DFT results

N vacancy near the Si3N4/polar-GaN interfaces, 3.9 Å into the GaN from interface 1, the Ga face, (0001), of GaN against Si3N4 / TASK (remark: one site in one model; a metastable level in HSE06; the same calculation in HSE06 missed its lab check) / (+3/+2) charge transition level above the VBM of GaN: 0.04 eV
a-InGaZnO (In:Ga:Zn = 2:3:1), Ga atom (neighbours O at 1.88, 1.96, 1.97 and 1.98 Å; H at 1.66 Å; nearest metal Zn at 2.91 Å; 1.66 Å from the defect) at an O vacancy holding one H (charge +1; as H on metal; the missing O was bonded to 1 In, 2 Ga and 1 Zn; nearest metals Ga at 2.0 Å, Zn at 2.1 Å, In at 2.3 Å, Ga at 2.4 Å and Ga at 3.4 Å) / r2SCAN ΔSCF (remark: not checked against measurements; a learned potential made the glass; includes a lasting rearrangement of the glass; without the cell's charged background, about 0.2 eV higher per unit of positive charge) / Ga 2p XPS binding energy shift vs. the mean over Ga atoms in the defect-free film: 0.11 eV
non-crystalline In-Zn oxide of metal composition In:Zn = 2:1, O atom (neighbours In at 2.10 Å (which has 4 O), In at 2.11 Å (5 O), In at 2.17 Å (5 O); 1.89 Å from the defect) at an O vacancy (charge +2; the missing O was bonded to 2 In and 1 Zn; nearest metals In at 2.4 Å, Zn at 2.6 Å, In at 2.8 Å, In at 3.0 Å and In at 3.1 Å) / DFT-r2SCAN (remark: such values missed their lab check; a learned potential made the glass) / NQCC C_Q for ¹⁷O: 3.66 MHz / asymmetry parameter of the nuclear quadrupole interaction: 0.64
otherwise H-covered diamond(111), reaction H(g) + CH3* → CH4(g) (abstraction by a radical) at a surface C atom, a neighbouring C bears H, 0.88 nm² cell / RPBE//r2SCAN+rVV10 (remark: r2SCAN+rVV10 missed its lab check on barriers) / energy barrier measured from the adsorbed state: 0.97 eV / E_TS − E(separated reactants): 0.99 eV / backward barrier from the adsorbed products: 2.69 eV
gaseous CrCpF, name: (cyclopentadienyl)fluorochromium / ωB97X-D3(BJ) / ZPE: 2.328 eV
non-crystalline In-Zn oxide of metal composition In:Zn = 5:1, O atom (bonded to 3 In and 1 Zn; 3.15 Å from the defect) at an O vacancy (charge +2; the missing O was bonded to 1 In and 2 Zn; nearest metals In at 2.2 Å, Zn at 2.3 Å, Zn at 2.5 Å, In at 3.2 Å and In at 3.7 Å) / DFT-r2SCAN (remark: such values missed their lab check; a learned potential made the glass) / NQCC C_Q for ¹⁷O: 1.68 MHz / asymmetry parameter of the nuclear quadrupole interaction: 0.74
Bi_4/WC(0001)-W (clean surface, W-terminated), unreacted with the surface / DFT-PBEsol (remark: the same calculation in r2SCAN+rVV10 missed its lab check; a larger cell may hold a lower, longer shape) / heaped or upright minus flat-lying energy difference: 2.63 eV
near-interface Ga vacancy, SiO2 on the polar faces of GaN, 6.0 Å into the GaN from interface 1, the Ga face, (0001), of GaN against SiO2, at a site bonded to 4 N / DFT-r2SCAN (remark: one site in one model; shallow levels aren't counted; the defect moves or rebonds away from this site) / equilibrium charge state with E_F = E_VBM of GaN: 3 e / favored charge state under n-type-limit conditions, E_F = E_C of GaN: -3 e
Mo2C (Pbcn), Fe dopant on a Mo site, rich limits set by the pure elements or spontaneous vacancies, ignoring other compounds / optB86b-vdW on r2SCAN geometries (remark: not checked against measurements) / solution energy of Fe under Mo-rich conditions, relative to bulk Fe: 0.89 eV / solution energy of Fe under C-rich conditions, relative to bulk Fe: 0.61 eV
Si2N2O (Cmc21), Ni migration by the interstitial mechanism, path: the lowest for long-range travel along one line, charge +1 / DFT-PBEsol (remark: a rival form or path lies close; the supercell may bias an open shell's anisotropy; not checked against measurements) / dE_m/dε for in-plane biaxial strain, (001) plane (ε > 0 in tension): -62 meV/% / strain sensitivity of the diffusion (migration) barrier, ∂E_m/∂ε, uniaxial stress along [100], tension positive: 11 meV/%
TiB2 (P6/mmm), Zn dopant on a Ti site / DFT-r2SCAN / net Bader charge of zinc: 0.92 e / local magnetic moment on Zn: 0 Bohr magnetons / relaxation volume: 1.3 Å3 / minimum Zn-B distance: 2.39 Å / minimum Zn-Ti distance: 3.01 Å
HfSiO4 (I4_1/amd), Zn dopant on a Hf site, charge -1, spin 1/2, about Cs symmetry, nucleus: Si with 4 O at 1.57 to 1.67 Å, 1.67 Å from the atom with the most spin / DFT-HSE06 (remark: this charge is never the stable one) / integrated spin magnetization in the atom's Voronoi volume: -0.014 electrons / integrated s spin density inside the atomic PAW sphere: -0.003 electrons / integrated p spin density inside the atomic PAW sphere: -0.009 electrons / d-orbital spin population in the atom's PAW sphere: -0.005 electrons